Calculated properties

Pd5InGe [P4/mmm], Zn substituting for Pd (12-fold site), 1 in 20 by r2SCAN-L (remark: doubtful: it includes the strain energy of another functional's geometry) → substitution energy -0.11 eV
Y3Pd2Sn3 [#157], Pt_Pd, site fraction 1/6 by r2SCAN → substitution energy -0.64 eV
Tl4PbTe3 [#140], Br_Te (8-fold site), site fraction 1/12 by WC (remark: doubtful) → substitution energy -0.87 eV
Cu2CdGeSe2Te2 [#5], Si_Ge, site fraction 1/4 by PBEsol → substitution energy -0.16 eV
Zr6PdBi2 [#157], Cd_Bi, site fraction 1/6 by MS-B86bl (remark: doubtful: it includes the strain energy of another functional's geometry) → substitution energy 1.37 eV
IrRhNi2Al4 [P4/mmm], Fe substituting for Ni, 1 in 8 by PBEsol → substitution energy 0.45 eV
BaAuGe [#194], In_Au, site fraction 1/8 by HSE06 (remark: doubtful) → substitution energy -0.19 eV
Fe5Ni4 [I4/mmm], Ru substituting for Fe (next to 4 Fe and 8 Ni), 1 in 15 by MS1 (remark: doubtful: it includes the strain energy of another functional's geometry) → substitution energy 0.51 eV
kesterite Cu2ZnGeS4 [I-4], P substituting for Zn, 1 in 5 by r2SCAN+rVV10 (remark: doubtful: it includes the strain energy of another functional's geometry) → substitution energy 3.94 eV
Zr5Co2Ga [I4/mcm], Sn substituting for Ga, 1 in 4 by PBEsol → substitution energy -0.10 eV
Hf2TiSiO8 [#119], Sc_Ti, site fraction 1/4 by PBEsol → substitution energy 2.68 eV
Sb2SeTe2 [#2], Br_Se (6-fold site), site fraction 1/6 by LDA → substitution energy -0.34 eV
Ir3InB [#166], Hg_In, site fraction 1/7 by HSE06 (remark: doubtful: it includes the strain energy of another functional's geometry) → substitution energy 1.46 eV
PbHg3Te4 [#215], Sb_Pb, site fraction 1/4 by MACE-MPA-0 (machine-learned potential) → substitution energy 0.95 eV
Hf4CuSi [#124], Zr_Hf, site fraction 1/16 by PBEsol → substitution energy -0.05 eV
LaAuOS [P21], N substituting for O (site 2 of 2), 1 in 8 by HSE06 (remark: doubtful) → substitution energy 5.76 eV
CaIn2O4 [#63], P_O (next to 2 Ca and 3 In), site fraction 1/16 by r2SCAN → substitution energy 6.49 eV
ScPt6Zn [#123], Ga_Zn, site fraction 1/4 by PET-MAD-S 1.6 (machine-learned potential) → substitution energy -0.36 eV
MgTe [#160], Bi_Te (site 1 of 3), site fraction 1/21 by PBEsol → substitution energy 2.70 eV
C38-type MnAlGe, As_Ge, site fraction 1/8 by LDA (remark: doubtful: it includes the strain energy of another functional's geometry) → substitution energy -0.13 eV
La3RhIn3Si2 [#157], Sn_In, site fraction 1/9 by r2SCAN → substitution energy 0.17 eV
K3TeH [Pm-3m], S substituting for Te, 1 in 8 by LDA (remark: doubtful: it includes the strain energy of another functional's geometry) → substitution energy 0.16 eV
moissanite-6H (SiC), Mo_Si (site 3 of 3), site fraction 1/24 by mBEEF (remark: doubtful: it includes the strain energy of another functional's geometry) → substitution energy 4.18 eV
tetragonal SnO, Mn_Sn, site fraction 1/16 by r2SCAN+rVV10 → substitution energy -0.38 eV
Sc4C3 [#220], Ag_Sc, site fraction 1/16 by HSE06 (remark: doubtful: it includes the strain energy of another functional's geometry) → substitution energy 4.82 eV
Li8Pb3 [#12], Cd_Pb (14-fold site), site fraction 1/9 by r2SCAN+SOC (remark: doubtful: it includes the strain energy of another functional's geometry) → substitution energy 0.69 eV
Mg4La2PtCu [#38], Co_Cu, site fraction 1/4 by PBEsol → substitution energy 0.19 eV
TiS2 [#141], Pd_Ti, site fraction 1/8 by HSE06 (remark: doubtful: it includes the strain energy of another functional's geometry) → substitution energy 4.06 eV
hexagonal close-packed Ni, Pt_Ni, site fraction 1/36 by PBEsol → substitution energy -0.09 eV
D019 Ti3Al, As_Ti, site fraction 1/18 by r2SCAN → substitution energy -0.71 eV
Mg7Y3Ru [P63/mmc], La substituting for Y, 1 in 12 by r2SCAN+SOC (remark: doubtful: it includes the strain energy of another functional's geometry) → substitution energy 0.08 eV
Ag2CO3 [#11], Ge_C, site fraction 1/6 by LAK (remark: doubtful: it includes the strain energy of another functional's geometry) → substitution energy 0.32 eV